Simulation summary

Formula & Symmetry & Case & Functional & Remark & Result \\
\hline
NaCl-type InSb & - & -1% uniaxial strain along [111] & PET-MAD-S 1.6 (machine-learned potential) & - & lowest optical phonon at the zone centre (negative if imaginary) 96.85 cm⁻¹ \\
B2Te5 & I4/m & - & LDA & without LO-TO splitting & highest zone-center phonon frequency 634 cm-1 \\
ordered Ta$_{0.25}$Nb$_{0.75}$As$_{0.5}$P$_{0.5}$ & Cm, No. 8 & - & PBE & - & lattice constant a 12.08 Å; lattice constant b 3.380 Å; lattice constant c 6.862 Å; density 8.300 g/cm³; mean distance to the nearest neighbour 2.563 Å; β of the conventional cell 106.5 ° \\
ordered RuGe$_{0.25}$Si$_{0.75}$ & R3, No. 146 & +2% biaxial strain in the (0001) plane, other dimensions held & PET-OMAD-S (machine-learned potential) & without LO-TO splitting & highest zone-center phonon frequency 405 cm-1 \\